DFT results

Q: What does r²SCAN give for V2Ir3Ga (P4/mmm)?
A: The ΔE_f is -0.55 eV per atom.

Q: What does GW (G₀W₀@r2SCAN) give for BiF5 (I4/m)?
A: The calculated energy gap is 5.68 eV.